Computed values

[HSE] TiIn₂FeO₆ [No. 1]: highest Fe on-site moment magnitude within atom-centered spheres = 3.39 μ_B